[PBEsol+D3] Cd2Zn2Ca4AsP3 in #6 (remark: doubtful: it includes the strain energy of another functional's geometry): alloy formation enthalpy from the P2/m parent compounds Ca2ZnCdP2 and Ca2ZnCdAs2 = 0.431 meV/atom
[HSE06 hybrid DFT] CdZnCa2AsP in #6: alloy formation enthalpy from the P2/m parent compounds Ca2ZnCdP2 and Ca2ZnCdAs2 = 3.236 meV/atom